Calculated properties

PBEsol on HSE06 geometries run on wurtzite ZnO, C dopant on an O site (C_O), charge -1, spin 1/2, about C1 symmetry, nucleus: Zn with 1 C at 1.95 Å and 3 O at 1.98 to 2.04 Å, 1.95 Å from the atom with the most spin finished: quadrupole coupling eQVzz/h of ⁶⁷Zn = -16.9 MHz, net spin on the atom (in its Voronoi cell) = 0.045 electrons